DFT results

Compound & Space group & System & Functional & Remark & Mean electron effective mass [electron masses] \\
\hline
ScBa$_{2}$TaO$_{6}$ & #25 & - & r2SCAN+rVV10 & - & 0.50 \\
calcium cyanamide (CaCN$_{2}$) & #166 & - & DFT (r2SCAN) & - & 0.59 \\
ordered WS$_{0.5}$Se$_{1.5}$ & #31 & - & DFT (r2SCAN) & doubtful & 0.46 \\
ZrSiC2 & P3m1 & - & DFT-PBE & doubtful & 0.82 \\
Sn2CO6 & C2 & - & DFT (r2SCAN) & - & 0.34 \\
Ga$_{5}$AlP$_{6}$ & #8 & -1% [010] uniaxial strain & PBE+D3 & doubtful & 0.33 \\
InGaO$_{3}$ & #148 & +2.4% (0001) biaxial strain & DFT-PBE & - & 0.16 \\
ordered Hf$_{0.25}$Zr$_{0.5}$Ti$_{0.25}$O$_{2}$ & #6 & +2.4% (001) biaxial strain, out-of-plane dimension fixed & DFT-PBEsol & doubtful & 3.34 \\
InTaO4 & Cmmm & - & DFT-PBEsol & - & 0.63 \\
CuPt-ordered In$_{0.5}$Al$_{0.5}$P & - & - & DFT (LDA) & - & 0.31 \\
ZnSiN2 & R3m & at 15 GPa & DFT (r2SCAN) & - & 0.44 \\
tetragonal zinc fluoride & - & -3% [001] uniaxial strain & DFT (LDA) & - & 0.43 \\